TiN(001)–amorphous SiO₂–TiN(001) junction with O added at an areal density of 1.7 nm⁻², Ti atom (bonded to 4 N at 2.08 to 2.12 Å; 2.1 Å from the defect's centre; 2.1 Å into the electrode from the electrode's other outer plane) at an N vacancy (4.2 Å into the electrode from the electrode's outer plane) in a stack
functional: LAK ΔSCF on r2SCAN geometries
remark: atoms' shifts narrowly missed their lab check; one small model of the interface
Ti 2p core-level shift relative to the same atom in the defect-free structure: -0.42 eV

interstitial Sr in a-Si:H with 10 at.% H, net charge 0, mean of per-cell minimum-energy sites
functional: r2SCAN+rVV10 on r2SCAN geometries
remark: not checked against measurements; a learned potential made the glass; the glass settled further in some cells
solution energy referenced to bulk Sr: -2.10 eV
solution energy relative to an isolated Sr atom: -4.07 eV

β-Si₃N₄(0001) with 6.0 NH₂/nm² and 6.0 NH/nm², band of the twist of NH2 bonded to Hf and Si (mixed with the wag of NH2 bonded to Hf and Si; 2 modes per cell) at the reacting site before the step N-H* + N-HfCl3* → (N)2HfCl2* + HCl (earlier: HfCl4 binds at N-H and loses Cl as HCl), 1.5 nm² supercell
functional: PBEsol
remark: such values missed their lab check in r2SCAN+rVV10
intensity-weighted ⟨ν̃_harm⟩: 943 cm^-1

wurtzite GaN (space group P63mc), Ca on Ga's site, charge +1, spin 1, about Cs symmetry, nucleus: Ga with 4 N at 1.94 to 1.95 Å, 4.68 Å from the atom with the most spin, mean of 2 alike
functional: PBEsol on HSE06 geometries
remark: the sign means little, as η is near 1
nuclear quadrupole coupling constant (NQCC) of gallium-69: 2.43 MHz